## Sr-Ru-Ir-Ga compound SrRu2IrGa4 (R-3m), neutral vacant Ga site (4-fold site), 32-atom supercell, referenced to the pure elements
PBEsol results
defect formation enthalpy ΔH_f: 2.32 eV

## Mg-Ga-Al compound MgGa2Al2 (I4/mmm), neutral antisite Mg on the Al sublattice, cell size N_atoms = 45
v2-sregTM results
remark: doubtful
N(E) within ~0.4 eV of E_F: 0.278 states/eV per atom